Simulation summary

TASK run on Ga vacancy near the interface of SiO₂ on polar GaN, GaN side of interface 2, the N-face (0001̄) of GaN facing SiO₂, 3.9 Å in, 4 N neighbours (remark: one site in one model; the defect moves or rebonds away from this site; not converged with the cell's size; the same calculation in HSE06 missed its lab check) finished: effective electron correlation energy, U_eff, of the defect in charge state +1 = -0.63 eV
hybrid DFT (HSE06) run on As on Si's site near the interface of SiO2 on Si(001) (model 3), d = 1.6 Å from interface 2 into a-SiO₂, local coordination 4 × O (remark: one site in one model; not converged with the cell's size; this method missed its lab check) finished: effective electron correlation energy, U_eff, of the defect in charge state 0 = 0.41 eV
HISS run on interstitial oxygen near the 4H-SiC(112̄0)/SiO₂ interface, 1.1 Å into the 4H-SiC from interface 2, bonded to 2 Si at charge 0, bonded to 2 Si at charge -2 (remark: one site in one model; its rebonding leaves an atom further out short of a bond; the defect moves or rebonds away from this site; not converged with the cell's size; its depth differs with its charge; the same calculation in HSE06 missed its lab check) finished: effective electron correlation energy, U_eff, of the defect in charge state -1 = 0.84 eV
hybrid DFT (HSE06) run on Si vacancy near the SiO₂/Si₀.₇₅Ge₀.₂₅(110) interface (Si₀.₇₅Ge₀.₂₅ strained to Si), depth 8.7 Å in Si₀.₇₅Ge₀.₂₅ from interface 1, 4 Si nearest neighbours (remark: one site in one model; a nearby site is lower; a lower state of another sort isn't counted; not converged with the cell's size; this method missed its lab check) finished: effective electron correlation energy, U_eff, of the defect in charge state +1 = 0.09 eV, effective electron correlation energy, U_eff, of the defect in charge state 0 = 0.77 eV
HISS run on N substituting for O near the interface of Al₂O₃ on GaN(0001), 4.6 Å from the N-face GaN (0001̄) interface (interface 2) into the amorphous Al₂O₃, bonded to 3 Al (remark: one site in one model; the same calculation in HSE06 missed its lab check) finished: effective electron correlation energy, U_eff, of the defect in charge state 0 = 0.78 eV
hybrid DFT (HSE06) run on O vacancy in the interfacial region of orthorhombic HfO₂(100) on amorphous Al₂O₃, site with 2 Al and 2 Hf neighbors in amorphous Al₂O₃, 0.1 Å away from interface 2 (remark: one site in one model; this method missed its lab check) finished: effective electron correlation energy, U_eff, of the defect in charge state 0 = 1.28 eV, effective electron correlation energy, U_eff, of the defect in charge state -1 = 0.11 eV
TASK run on N_O defect near the interface between amorphous SiO₂ and the amorphous InGaZnO₄ beneath it, 2.5 Å from interface 1 in a-InGaZnO₄, coordinated by 1 Ga, 1 In and 1 Zn (remark: one site in one model; a nearby site is lower; a lower state of another sort isn't counted; includes a wider rearrangement of the stack; not converged with the cell's size; the same calculation in HSE06 missed its lab check) finished: effective electron correlation energy, U_eff, of the defect in charge state +2 = 0.69 eV
hybrid DFT (HSE06) run on interstitial H near SiO₂ on polar Al₀.₂₅Ga₀.₇₅N faces, a-SiO₂, 1.5 Å from interface 1 on metal-polar Al₀.₂₅Ga₀.₇₅N(0001), 1 N neighbours for q = +1, 1 Al neighbours for q = -1 (remark: one site in one model; the H stays a proton, with its electrons on the stack's own atoms; its depth differs with its charge; this method missed its lab check) finished: effective electron correlation energy, U_eff, of the defect in charge state 0 = -1.93 eV
HSE06 (relaxed in HSE06) run on amorphous indium gallium zinc oxide (In:Ga:Zn = 5:1:6 in atomic ratio) with interstitial oxygen, at a site where it rests at charge 0 as a peroxide ion, with O bonded to Ga at 1.88 Å, In at 2.37 Å, and O bonded to Zn at 2.01 Å, Zn at 2.12 Å, In at 2.36 Å (remark: a learned potential made the glass; not checked against measurements, and a related check on crystals missed; one site in one model; includes a lasting rearrangement of the glass) finished: effective correlation energy U = 0.22 eV
DFT (r2SCAN) run on oxygen interstitial in a-In₂O₃, at a site where it rests at charge 0 as a peroxide ion, with O bonded to In at 2.20 Å, In at 2.49 Å, In at 2.58 Å, In at 2.65 Å, and O bonded to In at 2.21 Å, In at 2.27 Å, In at 2.31 Å (remark: a learned potential made the glass; not checked against measurements, and a related check on crystals missed; a single hole may be bound too weakly; one site in one model; a lower form of another sort isn't counted) finished: effective correlation energy U = -0.76 eV
HISS run on missing O atom near the interface of SiO₂ on a relaxed Si₀.₂₅Ge₀.₇₅(001) substrate, d = 1.5 Å from interface 1 into a-SiO₂, local coordination 2 × Si (remark: one site in one model; not converged with the cell's size; the same calculation in HSE06 missed its lab check) finished: effective electron correlation energy, U_eff, of the defect in charge state +1 = -1.40 eV
HISS run on O_i near the a-Al₂O₃/a-In₃GaZn₂O₈ interface, 2.3 Å from interface 1 on the amorphous Al₂O₃ side, 2 O neighbours at q = +2, 1 Al, 1 In and 1 Zn neighbours at q = -2 (remark: one site in one model; the defect moves or rebonds away from this site; its depth differs with its charge; the same calculation in HSE06 missed its lab check) finished: effective electron correlation energy, U_eff, of the defect in charge state 0 = 0.74 eV, effective electron correlation energy, U_eff, of the defect in charge state -1 = 0.21 eV